Computed values

1. Si(100)-(2×1):H with one H bonded to each Si of every dimer, gain peak (mostly the antisymmetric deformation of CH3 bonded to N; the lower in wavenumber of 2 such) in the infrared difference spectrum (after less before, reacting groups only, field normal to the surface, 20 cm-1 line width) of the step Si-H* + Hf(NEtMe)4 → Si-Hf(NEtMe)3* + HNEtMe, simulation cell of 1.2 nm²: r2SCAN+rVV10 (remark: not checked against measurements; this method's intensities are noisy on Si and Ge, and weak ones by twofold or more; the product may have lower forms) IR intensity gain per cell, expressed as a single line of equal peak height 5.7 km/mol
2. bare α-quartz SiO2(0001), closed by siloxane bridges, gain peak (mostly the rock of CH3 bonded to N; the 2nd highest in wavenumber of 3 such) in the infrared difference spectrum (after less before, reacting groups only, field normal to the surface, 20 cm-1 line width) of the step Hf(NEtMe)4 → Hf(NEtMe)3* + NEtMe*, simulation cell of 1.4 nm²: r2SCAN+rVV10 (remark: not checked against measurements; the product may have lower forms) IR intensity gain per cell, expressed as a single line of equal peak height 4.9 km/mol